Calculated properties

With PBEsol on HSE06 geometries, we obtain for the $\mathrm{Zn_{Ga}}$–$\mathrm{Cd_{Ga}}$ center in cubic GaP (charge -1, spin 1/2, about Cs symmetry, nucleus: P with 3 Ga at 2.34 to 2.36 Å and 1 Zn at 2.39 Å, 3.69 Å from the atom with the most spin) (remark: the isotropic part lacks core polarization; in a test radical the isotropic part was over 25% off the all-electron value) an isotropic ³¹P hyperfine coupling a of 67.5 MHz and an axial ³¹P hyperfine coupling b (A∥ = a + 2b) of 36.0 MHz. With r2SCAN+rVV10, we obtain for the reaction Br* + H* → HBr (ligand's removal by adsorbed hydrogen; following HBr → Br* + H*) on clean aluminum (111) surface (1.10 nm² cell) (remark: not checked against measurements) an activation barrier (from the start of the path) of 1.14 eV, a reverse barrier (from the adsorbed products) of 0.11 eV and an overall barrier (largest rise from any state to a later one, desorption included) of 1.25 eV. Calculations on Si$_2$Cl$_6$(ad) → 2 SiCl$_3$(ad) on Si-terminated NbSi$_2$(10$\bar{1}$2), precovered with 7.8 Cl per nm² (1.53 nm² cell) with r2SCAN+rVV10//rev-vdW-DF2 (remark: the same calculation in rev-vdW-DF2 missed its lab check on clean surfaces' barriers; the surface itself rearranges; counts from the reactant's rearranged layer; the top may be too high, as its layer is in a higher form than the reactant's; only an estimate, as no saddle converged) yield an energy of the transition state relative to the gas-phase reactant of 4.62 eV. Calculations on HCl + Ti(OH)(OSiH$_3$)$_3$ → SiH$_3$(OH) + TiCl(OH)(OSiH$_3$)$_2$ (in water) (undissociated molecules at 1 mol/L in pure water, no explicit solvent) with DLPNO-CCSD(T)/CBS//B3LYP-D4 plus ωB97M-V/SMD solvation (remark: checked against only a few measurements) yield a Gibbs energy of reaction at 25 °C of -20.0 kJ/mol. With r2SCAN+rVV10, we obtain for wurtzite ZnO with Ce on 4.17% of the cation sites and compensating vacancies on 4.17% of the cation sites (stress-free, one quasi-random Zn44Ce2O48 cell, single domain) (remark: this method missed its lab check) a piezoelectric constant d33 of 11.7 pm/V, a piezoelectric constant d31 of -6.3 pm/V, a piezoelectric constant d15 of -15.4 pm/V and a piezoelectric constant d33,f of a clamped film (along c) of 5.45 pm/V. Calculations on an O atom (neighbours Ga at 1.92 Å (which has 4 O), Zn at 1.96 Å (4 O), Zn at 2.03 Å (3 O), Zn at 2.15 Å (5 O); 2.89 Å from the defect) at an O vacancy (charge 0; the missing O was bonded to 1 Ga and 2 Zn; nearest metals Ga at 1.5 Å, Zn at 1.7 Å, Zn at 2.2 Å, Zn at 3.1 Å and Zn at 3.2 Å) in amorphous 1:1:4 indium-gallium-zinc oxide with r²SCAN (remark: not checked against measurements; a learned potential made the glass; with the core hole its sign may differ) yield an initial-state O 1s binding-energy shift (relative to its element's mean in the defect-free film) of 0.39 eV and an initial-state O 1s binding-energy shift (relative to the same atom without the defect) of 0.26 eV. With LAK on r2SCAN geometries, we obtain for a Zn atom (bonded to 4 O; 2.90 Å from the defect) at interstitial H (charge -1; as a hydroxyl; nearest metals Zn at 2.3 Å, Zn at 2.4 Å, Zn at 2.5 Å, In at 2.5 Å and Zn at 2.8 Å) in amorphous In-Ga-Zn oxide (In:Ga:Zn = 5:1:6) (remark: such values missed their lab check; a learned potential made the glass; it may ionize in a larger cell; metals trap two of the electrons, and in HSE06 such forms are almost never as stable as charge +1) a quadrupole coupling C_Q of ⁶⁷Zn of 29.1 MHz. Calculations on the band of the In-O stretch of O bonded to Hf and In (one mode per cell) at the reacting site after the step Hf-O-H* + InMe3 → Hf-O-InMe2* + CH4 (earlier: HfCl4 binds at O-H and loses Cl as HCl, then H2O replaces the grafted group's Cl with OH, releasing HCl (three times)) on α-cristobalite SiO2(101) with 4.9 single silanols per nm² (1.6 nm² cell) with GGA-PBEsol (remark: not checked against measurements; noisy force constants; the product may have lower forms; less sure, as it couples to atoms that were held; rough, from few k-points) yield an infrared intensity (per cell, summed over both in-plane directions) of 120 km/mol. With HSE06 (partly with r2SCAN force constants) + T-matrix and Boltzmann transport, we obtain for a $\mathrm{I_{C}}$ center in diamond (C) (charge +2, 1 unpaired electron, no free-carrier scattering, 1e20 defects/cm³) (remark: the same calculation in r2SCAN missed its lab check on dopants that give free carriers; leaves out scattering by the defect's spin or reorientation; from a small supercell, whose images affect the defect strongly) a mean phonon-defect scattering rate from the force-constant change alone (4 THz) of 5.6 ns⁻¹, a mean phonon-defect scattering rate from the force-constant change alone (6 THz) of 74 ns⁻¹, a mean phonon-defect scattering rate from the force-constant change alone (8 THz) of 420 ns⁻¹, a mean phonon-defect scattering rate from the force-constant change alone (12 THz) of 160 ns⁻¹, a mean phonon-defect scattering rate from the force-constant change alone (16 THz) of 140 ns⁻¹ and a mean phonon-defect scattering rate from the force-constant change alone (24 THz) of 120 ns⁻¹. Calculations on Ru(dmpd)2 adsorbed on Ru(0001) precovered with 1.3 dmpd per nm² (1.59 nm² cell, dmpd: 2,4-dimethylpentadienyl) with optB88-vdW//rev-vdW-DF2 (remark: the same calculation in rev-vdW-DF2 missed its lab check on clean surfaces) yield an adsorption energy (negative if bound) of -1.18 eV and a change in adsorption energy from the clean surface (positive if weaker) of 0.23 eV. Calculations on the reaction Si-Si + NH3 → Si-NH2 + H-Si of one molecule with one Si-Si bond in Si-rich a-SiN:H with 13 at.% H (Si$_{52}$N$_{56}$H$_{16}$ model) (at one 2.36 Å bond picked as typical, with the attacked Si bonded to 1 H, 2 N and 1 Si, and the leaving Si to 3 N and 1 Si at angles of 104°, 107° and 116° to the bond) with PBE0-D3(BJ) on r2SCAN+rVV10 geometries (remark: the same calculation in r2SCAN+rVV10 missed its lab check on reaction energies; the glass is a bond-switching model) yield a reaction energy (from the free gas and the empty glass, negative if favourable) of 0.38 eV. With HSE06 on r2SCAN geometries, we obtain for a Zn atom (bonded to 4 O; 3.60 Å from the defect) at an O vacancy holding one H (charge +1; as H on metal; the missing O was bonded to 2 Ga and 1 Zn; nearest metals Zn at 1.9 Å, Ga at 2.0 Å, Ga at 3.1 Å, Zn at 3.3 Å and Zn at 3.5 Å) in amorphous Ga-Zn oxide (Ga:Zn = 1:1) (remark: such values missed their lab check; a learned potential made the glass) a quadrupole coupling C_Q of ⁶⁷Zn of 25.7 MHz. Calculations on the $\mathrm{Cu_{i}}$–$\mathrm{Ca_{Hf}}$ center in m-HfO$_2$ (in its lowest form at each charge) with HSE (remark: not checked against measurements) yield a transition level above valence band (0/-1) of 3.07 eV, a pressure coefficient of the transition level's height above the valence band (0/-1) of 9 meV/GPa and a pressure coefficient of the transition level's depth below the conduction band (0/-1) of -8 meV/GPa. With harmonic transition-state theory on r2SCAN+rVV10//rev-vdW-DF2, we obtain for cyclo[C(CH3)(NCH3)N(CH3)SiH](ads) → SiHC(CH3)(NCH3)2(ads) on Co(0001) (remark: the same calculation in rev-vdW-DF2 missed its lab check on barriers; the barrier may be far too high, as the path may not begin at the reactant's lowest pose; only an estimate, as no saddle converged) a log10 of the forward rate constant in s⁻¹ (200 °C) of -15.8, a log10 of the forward rate constant in s⁻¹ (300 °C) of -10.7 and a log10 of the forward rate constant in s⁻¹ (400 °C) of -7.1. Calculations on the $\mathrm{Se_{Si}}$–$\mathrm{In_{Si}}$ center in c-Si (net spin 0 μB at charge +1 and 1 μB at charge 0) with DD-r2SCAN yield a mass-weighted displacement ΔQ between the charge states (+1/0) of 1.37 amu^½ Å and a largest displacement of an atom between the charge states (+1/0) of 0.09 Å. With r2SCAN molecular dynamics, we obtain for the recoil ejection of NH from the surface of GaN(10$\bar{1}$0) with OH on all top-layer Ga sites and H on all top-layer N sites, one per site (kick along the outward normal to the group NH as a whole, which has 3 N-Ga bonds to the surface and whose N lies 2.22 Å below the highest atom, 0.99 nm² cell at 0 K, one trajectory after a recoil of 8.318 eV) a greatest force pulling the NH back of 6.85 eV/Å, a rise of the NH at the greatest force of 0.89 Å, an angle of its flight from the normal (as the NH comes clear) of 14 degrees, a kinetic energy of its lateral motion (as the NH comes clear) of 0.03 eV, a kinetic energy of its rotation and vibration (as the NH comes clear) of 0.32 eV and a kinetic energy of the slab (as the NH comes clear) of 0.58 eV. Calculations on the reaction Cd(NMe2)* + F* → Cd vacancy + CdF(NMe2)(g) at a top Cd atom (originally bonded to 7 F) on (111) surface of CdF$_2$ (1.50 nm² cell) with ωB97M-V//r2SCAN+rVV10 (remark: not checked against measurements; a state may be metastable) yield a desorption energy of the etch product of 4.30 eV. Calculations on an O atom (bonded to 1 In and 2 Ga; 3.48 Å from the defect) at an O vacancy (charge 0; the missing O was bonded to 2 In, 1 Ga and 1 Zn; nearest metals Zn at 1.4 Å, In at 1.8 Å, In at 2.3 Å, Ga at 2.7 Å and Ga at 3.8 Å) in amorphous 2:3:1 indium-gallium-zinc oxide with LAK on r2SCAN geometries (remark: such values missed their lab check; a learned potential made the glass) yield a quadrupole coupling C_Q of ¹⁷O of 3.45 MHz. With HSE, we obtain for interstitial oxygen in amorphous indium gallium zinc oxide (In:Ga:Zn = 4:1:1) (at a site where it rests at charge 0 as a peroxide ion, with O bonded to In at 2.15 Å, In at 2.37 Å, and O bonded to In at 2.15 Å, In at 2.28 Å, In at 2.38 Å) (remark: a learned potential made the glass; not checked against measurements, and a related check on crystals missed; the RPA puts such levels lower in energy; one site in one model; includes a lasting rearrangement of the glass) a transition level below conduction band (0/-2) of 0.80 eV. Calculations on La on Hf's site next to Si on Hf's site in HfSiO4 in I41/amd (charge -1) with r²SCAN yield a Bader charge of O (mean over 2 atoms 1.3 Å from the defect's centre) of -1.60 e, a Bader charge of Si (one atom 1.7 Å from the defect's centre) of 3.21 e, a Bader charge of O (one atom 2.5 Å from the defect's centre) of -1.58 e, a Bader charge of O (one atom 2.7 Å from the defect's centre) of -1.50 e, a Bader charge of O (one atom 2.9 Å from the defect's centre) of -1.48 e and a Bader charge of O (one atom 3.0 Å from the defect's centre) of -1.49 e. Calculations on the reaction Si2H6* + F* → SiH3SiH2* + HF* on Si-terminated C54-TiSi2(111) precovered with 15.4 F per nm² (1.36 nm² cell) with harmonic transition-state theory on optB88-vdW//rev-vdW-DF2 (remark: the same calculation in rev-vdW-DF2 missed its lab check on clean surfaces' barriers; the surface itself rearranges; the layer rearranges into a lower form than its reference; it may split as it lands; an adsorbed state may be short-lived; the layer has a lower arrangement that the search missed; may include a further rebuilding of the surface) yield a log10 of the forward rate constant in s⁻¹ (200 °C, per site at unit coverages) of -12.3, a log10 of the forward rate constant in s⁻¹ (300 °C, per site at unit coverages) of -8.2 and a log10 of the forward rate constant in s⁻¹ (400 °C, per site at unit coverages) of -5.3. With ωB97M-V/C-PCM//B3LYP-D4, we obtain for Si-N hydrolysis in Si(OSiH$_3$)(NH$_2$)$_2$-NHSiH$_3$ (SiON cluster model, aqueous, H$_3$PO$_4$-assisted) (3 further explicit waters, etchant at 1 mol/L, associative path) (remark: this method missed its lab check; no saddle was found, so a constrained structure stands in for it) a Gibbs energy of the first transition state relative to the separated reactants (Si-O forms, 25 °C) of 14.4 kJ/mol. With HISS, we obtain for an O vacancy near the interface of amorphous Al$_2$O$_3$ on one-layer MoS$_2$ (4.8 Å into the amorphous Al2O3 from interface 2, at a site bonded to 3 Al) (remark: one site in one model; one charge is only metastable; the same calculation in HSE06 missed its lab check) a transition level above valence band of monolayer MoS2 (+1/0) of 3.43 eV. Calculations on an O atom (of a hydroxyl; neighbours Zn at 2.08 Å (which has 4 O), Zn at 2.11 Å (4 O), In at 2.13 Å (5 O); H at 0.988 Å; 0.99 Å from the defect) at interstitial H (charge +1; as a hydroxyl; nearest metals Zn at 2.4 Å, Zn at 2.6 Å, Ga at 2.6 Å, In at 2.8 Å and Ga at 2.8 Å) in amorphous In-Ga-Zn oxide (In:Ga:Zn = 1:1:2) (1 eV broadening, energy scale calibrated to ZnO's measured peak) with r2SCAN with half a core hole (remark: such values missed their lab check; a learned potential made the glass) yield an onset of the O K-edge absorption (where the cross-section reaches 0.25 Mb) of 533.10 eV, a centroid of the O K-edge absorption (over 528 to 548 eV) of 540.21 eV, a peak energy of the O K-edge absorption (1st of 2 peaks) of 534.6 eV and a peak energy of the O K-edge absorption (2nd of 2 peaks) of 540.3 eV. Calculations on the tin oxide SnO$_2$ in P4$_2$/mnm, tetragonal (rutile-type structure, in shear on (001) along [010], other stresses relaxed) with RPBE yield a true shear stress (at 1.4% shear strain) of 1.13 GPa, a true shear stress (at 3.5% shear strain) of 2.82 GPa, a true shear stress (at 7% shear strain) of 5.55 GPa, a true shear stress (at 10.5% shear strain) of 8.17 GPa, a true shear stress (at 14% shear strain) of 10.6 GPa and a true shear stress (at 17.5% shear strain) of 12.8 GPa. With PBEsol ΔSCF on r2SCAN+rVV10 geometries, we obtain for a Si atom (bonded to 3 C and Cl) of intact adsorbed SiMe3Cl on bare zinc-blende ZnS(110) (coverage 0.82 per nm²) (remark: not checked against measurements) a core-level Si 2p3/2 binding-energy shift (relative to Si bonded to 3 C and Cl in gaseous SiMe3Cl) of -0.07 eV. Calculations on the reaction Rh(cod)(Cp)* → Rh(cod)* + (Cp)* on Rh(111) precovered with 7.6 O per nm² (1.57 nm² cell, cod: 1,5-cyclooctadiene) with harmonic transition-state theory on rev-vdW-DF2 (remark: this method missed its lab check on clean surfaces' barriers; the layer rearranges into a higher form than its reference, and a lower one may exist; the layer has a lower arrangement that the search missed; the search may have missed a lower arrangement of the layer; the path may rise further; only an estimate, as no saddle converged; may be too fast, as any rise to the separated fragments isn't counted) yield a log10 of the forward rate constant in s⁻¹ (200 °C) of 3.1, a log10 of the forward rate constant in s⁻¹ (300 °C) of 4.9 and a log10 of the forward rate constant in s⁻¹ (400 °C) of 6.1. With HSE06 on r2SCAN geometries, we obtain for W on Si's site at the Si core of the basal 90° Shockley partial in SiC in P63mc (4H polytype, Burgers vector 1/3⟨1-100⟩, line along ⟨11-20⟩, glide plane (0001), core structure: glide set, with the single-period reconstruction, one defect per 12.3 Å of line) (remark: not checked against measurements) a transition level above the bulk valence band (0/-1, in the bulk) of 3.13 eV. Calculations on AlAs (F-43m) with Si on 6.25% of the Al sites (1.4×10²¹ cm⁻³) (periodic array of neutral dopants, at the undoped r2SCAN lattice, no spin-orbit coupling) with LAK on r2SCAN geometries (remark: the same calculation in HSE06 missed its lab check) yield an optical effective mass (undoped host with as many electrons in rigid bands) of 0.461 m_e and a unscreened plasma energy (undoped host with as many electrons in rigid bands) of 2.02 eV. Calculations on Y,V co-doped antipolar orthorhombic Pbca HfO$_2$ with 3.12% Y and 3.12% V on the cation sites (stress-free, one quasi-random Hf30YVO64 cell) with r2SCAN+rVV10 yield an effective coordination number of Y of 6.8, a mean bond length of Y of 2.259 Å, an effective coordination number of Hf of 6.8, a mean bond length of Hf of 2.132 Å, an effective coordination number of V of 5.2 and a mean bond length of V of 1.915 Å. With r²SCAN, we obtain for an oxygen vacancy close to the interface between amorphous SiO$_2$ and ($\bar{2}$01) β-Ga$_2$O$_3$ (1.3 Å into the amorphous SiO2 from interface 2, at a site bonded to 2 Si, Fermi level at the VBM of β-Ga2O3, against O2 molecules) (remark: one site in one model; not checked against measurements) a formation energy (charge +2) of 0.64 eV, a formation energy (charge +1) of 3.47 eV and a formation energy (charge 0) of 5.47 eV. Calculations on Ni_W with an adjacent Se vacancy in freestanding single-layer 2H-WSe$_2$ with rev-vdW-DF2 (remark: not checked against measurements) yield a formation energy when neutral (from fcc Ni, bcc W and solid Se) of 4.54 eV.